r2SCAN-D4//ωB97X-D3(BJ) run on the gas-phase oxidative addition Ir(Me-amd)(CO) + H2 → IrH2(Me-amd)(CO), Me-amd: N,N'-dimethylacetamidinate (remark: the same calculation in ωB97M-V missed its lab check on activation energies; a lower saddle may exist) finished: enthalpy of the singlet transition state for step 2 of 2 relative to the separated reactants at 298 K = -119.1 kJ mol⁻¹